First-principles data

According to DFT (r2SCAN), In₂Ga₂AlAs₄P (Cm) has an electron band mass of 0.07 m_e.
At the hybrid DFT (HSE06) level, AgCr4NiS8 (F-43m) (on the lattice of AgCr4NiSe8) (remark: doubtful) shows a highest spin moment of any atom of 3.118 μB.
At the PET-MAD-S 1.6+D3(BJ) (machine-learned potential) level, Sn₃Pb₂Si₃ (P3m1) (+0.5% biaxial strain in the (10-10) plane) shows an average volume per atom of 31 Å^3/atom.
According to PBEsol+D3(BJ), Na₂CdCl₄ (Cmmm) (on the lattice of Na2CdBr4) has a calculated lowest direct band-gap energy E_dir of 3.865 eV.
At the DFT (r2SCAN) level, L12 TaRh₃ (+6.75% shear strain between [110] and [001]) shows an electronic DOS in a window of about ±0.2 eV centered on the Fermi energy of 0.506 states/eV per atom, a ⟨vF⟩ of 5.474 10⁵ m/s, a strain energy of 42.24 meV atom⁻¹ and a shearing stress (τ) of 13.80 GPa.
According to HSE06+D3, SiH3Br (Pmn21) has a calculated bandgap energy of 5.8 eV.
At the r²SCAN+D3(BJ)-ATM level, CaMgO₂ (Pmmn) (+2.4% biaxial strain in the (001) plane) shows an average volume per atom of 12 Å^3/atom.
At the PET-OMat-S+D3(BJ) (machine-learned potential) level, β-cristobalite SiO₂ (I-42d) (+1.5% shear strain between [110] and [001]) shows a strain energy of 0.407 meV atom⁻¹ and a shearing stress (τ) of 0.545 GPa.
According to DD-PBE0, 3C-SiC (F-43m) (+1.5% shear strain between [110] and [001]) has a calculated bandgap energy of 2.3 eV. Measurements on unstrained SiC (β (cubic, diamond-type), F-43m) find a band gap of 2.2 eV.
According to hybrid DFT (HSE06), Ti₂SiO (R3m) has a calculated bandgap energy of 0.0 eV.
According to rSCAN, AlGaSe₅ (I-4) has a formation energy from the elements of -0.6 eV per atom.
According to DFT (LDA), KNaCu2TeSe (C2/m) (remark: doubtful: it includes the strain energy of another functional's geometry) has a formation energy from the elements of -0.6 eV per atom.